First-principles data

amorphous InGaZnO4 of low density (4.75 g/cm³), In atom (neighbours O at 2.12, 2.13, 2.16, 2.22 and 2.54 Å; H at 2.03 Å; nearest metal Zn at 3.00 Å; 2.03 Å from the defect) at an O vacancy holding one H (charge +1; as H on metal; the missing O was bonded to 3 In; nearest metals In at 2.0 Å, In at 2.2 Å, In at 2.3 Å, Ga at 3.2 Å and Zn at 3.6 Å) / LAK ΔSCF on r2SCAN geometries (remark: not checked against measurements; a learned potential made the glass; without the cell's charged background, about 0.2 eV higher per unit of positive charge) / In 3d core-level binding energy shift relative to the In average in the defect-free film 0.51 eV
amorphous Ga-Zn-O with Ga:Zn = 1:5, O atom (neighbours Zn at 1.93 Å (which has 4 O), Zn at 1.95 Å (3 O), Ga at 1.96 Å (4 O), Zn at 1.97 Å (4 O); 2.86 Å from the defect) at an O vacancy (charge +2; the missing O was bonded to 4 Zn; nearest metals Zn at 2.4 Å, Zn at 2.5 Å, Zn at 2.5 Å, Zn at 2.7 Å and Zn at 3.6 Å) / LAK ΔSCF on r2SCAN geometries (remark: not checked against measurements; a learned potential made the glass; without the cell's charged background, about 0.2 eV higher per unit of positive charge) / O 1s core-level binding energy shift relative to the O average in the defect-free film 1.05 eV
gas-phase reaction Al(CH2CHCH2)(CH3)2 → AlH(CH3)2 + CH2CCH2 / PBE0-D3(BJ) (remark: the same calculation in ωB97M-V missed its lab check) / reaction enthalpy Δ$_r$H at T = 298 K 186.3 kJ mol⁻¹ / ΔS$_{rxn}$ (298 K, 1 bar) 163 J/(mol K)
monoclinic hafnium(IV) oxide in P2$_1$/c, #14, Hf-site B (B$_{Hf}$), -1 charge state, B relaxes to an interstitial-like position next to the vacated site / DFT-HSE06 / on-site force constant of B along the softest direction 17.0 eV/Å² / intermediate principal on-site spring constant k$_{mid}$ of boron 41.6 eV/Å² / on-site force constant of B along the stiffest direction 55.7 eV/Å²
AlN(0001) with three NH$_2$ and one NH$_3$ per four outermost Al atoms, one on each, surface N atom (bonded to 2 H and Al, and to Al of the adsorbate; accepting an H bond from N, donating 2 H bonds to N; 0.1 Å above the adsorbate-free surface's top heavy atom) beside intact adsorbed AlMe3, adsorbed at an areal density of 1.00/nm² / PBEsol ΔSCF on r2SCAN+rVV10 geometries (remark: its lab check passed, but had no case like this; the slab has an unscreened polarization field; the slab's own field lowers the top's lines by roughly 0.55 eV against the substrate's) / N 1s core-electron binding energy (CEBE) from the adsorbate-free substrate's vacuum level on a scale anchored to one measured line 401.95 eV / E$_B$(N 1s) − E$_B$(substrate N 1s) 1.11 eV
gas-phase dissociative electron attachment e⁻ + Si(OMe)3(OtBu) → Si(OMe)3⁻ + OtBu / r2SCAN-D4//ωB97X-D3(BJ) (remark: not checked against measurements) / thermochemical reaction threshold ΔE(0 K) 3.85 eV
the gas-phase ion-pair formation e⁻ + nBuSH → nPr⁺ (rearranged) + CH2SH⁻ + e⁻, parent molecule: 1-butanethiol / B2GP-PLYP-D3(BJ)//ωB97X-D3(BJ) (remark: not checked against measurements) / thermochemical reaction threshold ΔE(0 K) 10.12 eV
the gas-phase reaction VO(OtBu)3 → VO(OtBu)2 + OtBu / a collision-limit estimate on ωB97M-V//PBE0-D3(BJ) (remark: not checked against measurements; unsure, as CCSD(T) disagrees) / log10 of an upper bound on the high-pressure rate constant in s⁻¹ at 200 °C -16.1 / log10 of an upper bound on the high-pressure rate constant in s⁻¹ at 300 °C -9.4 / log10 of an upper bound on the high-pressure rate constant in s⁻¹ at 400 °C -4.7
gaseous Ni(acac)2, acac: acetylacetonate / PBE0-D3(BJ) (remark: a ground state's spin is unsure) / energy of the triplet relative to the broken-symmetry singlet 0.8 kJ/mol
amorphous SiBCN (hydrogen content 8 at.%, cell composition Si$_{28}$B$_{24}$N$_{54}$C$_8$H$_{10}$), reaction B-C + H2 → B-H + H-C of one molecule with one B-C bond, local geometry of one 1.72 Å bond selected for an energetically low transition state: target B linked to 1 N and 2 C, outgoing C to 4 B with back bonds at 87°, 109° and 119° to the reacting bond / transition-state theory on r2SCAN+rVV10 (remark: not checked against measurements; the glass is a bond-switching model; other bonds change too; this glass's gap and easiest reactions may be those of defects; may be several orders of magnitude too high; no tunnelling or back reaction) / log₁₀ k (k in s⁻¹, from the reactant complex, 25 °C) -1.6 / log₁₀ k$_{eff}$ (effective rate per bond in s⁻¹, equilibrium with 1 bar gas, 25 °C) -3.0
aqueous [Co(NO$_3$)(H$_2$O)$_5$]⁺ ion, octahedral, quartet, ligand bound by 1 O; ligand, in any protonation state: nitrate / B3LYP-D4/C-PCM with 12 explicit outer waters / average Co–O(ligand) bond length 2.158 Å / mean bond length ⟨Co–O$_w$⟩ 2.128 Å / number of H-bonds donated to outer-shell waters 9 / no. of H-bonds accepted from outer H₂O 5
rhodium aluminide in Pm$\bar{3}$m, #221, isolated [111] nanowire with a diameter of 0.57 nm, made, 10 atoms/cell, cell formula Al$_5$Rh$_5$, 300 K, I ∥ wire axis / PBEsol + non-self-consistent spin-orbit coupling on rescaled r2SCAN geometries (remark: not checked against measurements; gapped, so only thermal carriers conduct and the value is very unsure) / conductance in the ballistic limit 1.03 G₀ / G$_{ballistic}$/A 0.312 ×10¹⁵ S/m² / ratio of ballistic conductance per cross-sectional area to that of the bulk 0.726 / conductivity relative to bulk at the same constant relaxation time 0.233